Calculated properties

Ta4N5 (I4/m), under biaxial strain of -2% in the (100) plane; PET-OMAD-S (machine-learned potential); volume 10.7 Å³/atom
SnGeBi4Se8 (R3m); PBEsol; volume 31.0 Å³/atom
purple plague (AuAl2) (Fm-3m); HSE12; theoretical band gap 0.00 eV; vs expt.: band gap = 0 eV (a metal, no gap)
Ba4BiO6 (R-3c), (10-10)-plane biaxial strain: +2.4%, cell clamped out of plane; optPBE-vdW; density of states within about 0.4 eV of the Fermi level 0.236 states/eV per atom
Nb8Ni3Pt (C2/m); r2SCAN; volume 15.8 Å³/atom
PbCdSn2Se4 (Imma); PET-MAD-S 1.6 (machine-learned potential); volume 26.8 Å³/atom
Zn3TlFeO6 (R3m); LDA; theoretical band gap 0.00 eV
Y2MnS4 (Fd-3m); PBEsol; volume 23.3 Å³/atom
Ag2CdSiS3Te (Pm); LDA (remark: doubtful: it includes the strain energy of another functional's geometry); energy relative to the Cm order 10.84 meV/atom
Pb5CdSeTe5 (P3m1), -2.4% biaxial strain in the (0001) plane; HSE03; theoretical band gap 0.58 eV
C10H16O5 (P1), at 2 GPa; r²SCAN+D3(BJ); theoretical band gap 6.15 eV
Ag4Zn2SnSiO8 (P1), under biaxial strain of -1.6% in the (100) plane; HSE06; lattice constant a 5.675 Å; lattice constant b 5.589 Å; lattice constant c 7.064 Å; density 6.205 g/cm³; mean distance to the nearest neighbour 1.950 Å; shortest distance from Sn to its first shell of neighbours 1.943 Å